DFT results

Crystal  Symmetry  Case  Functional  Remark  Result  experiment
InB3N4  P-43m  -  PET-OMat-S (machine-learned potential)  -  ΔH_f -0.22 eV/atom  -
TiIrSi2  Pmc21  -  r2SCAN  -  V/N 14.1 Å³ per atom  -
GePdNi2Si2  P4mm  -  MACE-MPA-0 (machine-learned potential)  -  second-order elastic constant C44 17.67 GPa; polycrystalline Poisson's ratio ν (Hill average) 0.397; aggregate compressional wave velocity V_P 4.838 km s⁻¹; shear sound speed (polycrystalline) 1.998 km s⁻¹; elastic-constant Debye temperature T_D 282.4 K  -
C1 Hf1 N1 Ti1  No. 51  -  SCAN  -  V/N 11.0 Å³ per atom  -
ordered Cd₀.₂₅Zn₀.₇₅Se₀.₅Te₀.₅  No. 160  uniaxial strain ∥ [112̄0]: +2.25%, transverse dimensions constant  HSE06  -  lowest zone-centre optic mode frequency (negative when imaginary) 31.28 cm^-1  -
MoSnSSe3  P3m1  -  optB88-vdW  -  V/N 23.3 Å³ per atom  -
ordered SnS₀.₂₅Se₀.₂₅Te₀.₅  No. 160  in the unit cell of Pb₄SSeTe₂  PBEsol  without LO-TO splitting  highest Γ-point phonon frequency 177 cm^-1  -
Ta5Ru  Cmmm  -  r2SCAN+SOC  doubtful: it includes the strain energy of another functional's geometry  ΔH_f -0.20 eV/atom  -
Cl1 N3 Si1  No. 11  -  r2SCAN  -  reciprocal of the direction-averaged inverse hole effective mass 1.461 m_0; Hill-averaged shear modulus G_H 4.84 GPa; E_VRH 12.12 GPa; polycrystalline Poisson's ratio ν (Hill average) 0.252; aggregate compressional wave velocity V_P 2.840 km s⁻¹  -
ordered Mg₀.₄Zn₀.₆S₀.₈Te₀.₂  No. 160  -  MACE-MPA-0 (machine-learned potential)  without LO-TO splitting  highest Γ-point phonon frequency 340 cm^-1  -
SrCaAuSb (strontium calcium gold antimonide)  No. 216  -  r2SCAN  -  ΔH_f -1.03 eV/atom  -
PdCu₄Sb (palladium copper antimonide)  No. 216  -  RPA@r2SCAN  -  ΔH_f -0.05 eV/atom  -
beta-MoB  No. 63  -  HSE06  -  calculated band-gap energy 0.00 eV  band gap = 0 eV (β, metallic, no gap)
Ag3PdAl3  I4mm  -  PET-OMAD-S (machine-learned potential)  doubtful: the cell and its end members may not have kept one structure  mixing energy relative to Ag₄Al₃ and Pd₄Al₃ in the Immm structure -25.43 meV atom⁻¹  -
Ca1 Ge1 La2 N1  No. 123  in the unit cell of CaLa₂SnN  revTPSS  -  calculated band-gap energy 0.00 eV  -
intermetallic WPt  No. 38  -  OFR2  -  density of electronic states g(E) within roughly 0.2 eV on either side of the Fermi level 0.567 states/eV per atom  -